WS3 (Pm-3m), +0.5% uniaxial strain along [111] by GFN1-xTB (tight binding) (remark: doubtful: the k-mesh, or the interpolation on it, may be too coarse) → elastic strain energy 0.160 meV atom⁻¹, uniaxial tensile stress (negative in compression) 0.362 GPa
wurtzite CdS (P6_3mc, hexagonal), +3% shear, axes [0001] and [11-20] by DFT (r2SCAN) → elastic strain energy 1.047 meV atom⁻¹, shear component of the stress tensor 0.438 GPa
Pb5 S5 Se1 Sn1 (Pm, monoclinic), +2% [100] uniaxial strain by DFT (r2SCAN) → elastic strain energy 1.236 meV atom⁻¹, uniaxial tensile stress (negative in compression) 0.730 GPa
P1 Sb2 Y3 (P-3m1, trigonal), (0001) plane strained biaxially by +0.75% by PET-OMAD-S (machine-learned potential) → elastic strain energy 0.944 meV atom⁻¹, mean in-plane stress (negative in compression) 0.772 GPa
Ca2HfTiO6 (I4/m), +2.4% uniaxial strain along [100], other dimensions held by DFT (r2SCAN) → elastic strain energy 5.514 meV atom⁻¹, uniaxial tensile stress (negative in compression) 6.413 GPa
Fe1 Li1 Nb1 Sn1 (F-43m, cubic), (001) plane strained biaxially by +1% by DFT (PBEsol) → elastic strain energy 2.223 meV atom⁻¹, mean in-plane stress (negative in compression) 2.674 GPa
delafossite LaCuO2, (11-20) plane strained biaxially by +1.5% by PET-MAD-S 1.6+D3(BJ) (machine-learned potential) → elastic strain energy 4.651 meV atom⁻¹, mean in-plane stress (negative in compression) 2.732 GPa
B1 InN, (001) plane strained biaxially by -0.8% by SevenNet-l3i5 (machine-learned potential) → elastic strain energy 1.456 meV atom⁻¹, mean in-plane stress (negative in compression) -2.273 GPa
beta1-Ni3Si, (110) plane strained biaxially by -2% by MACE-MPA-0 (machine-learned potential) → elastic strain energy 11.12 meV atom⁻¹, mean in-plane stress (negative in compression) -8.420 GPa
C10H14O4Pt (P-1, triclinic), (001) plane strained biaxially by -0.8% by r2SCAN+D3(BJ) → elastic strain energy 0.084 meV atom⁻¹, mean in-plane stress (negative in compression) -0.221 GPa
Cd1 Sn5 Te6 (C2/m, monoclinic), +3% [010] uniaxial strain by SG4 → elastic strain energy 3.489 meV atom⁻¹, uniaxial tensile stress (negative in compression) 1.295 GPa
Ga4 Sb2 Sn1 Te1 (Fmm2, orthorhombic), (001) plane strained biaxially by +2.4% by Hartree-Fock → elastic strain energy 10.44 meV atom⁻¹, mean in-plane stress (negative in compression) 2.182 GPa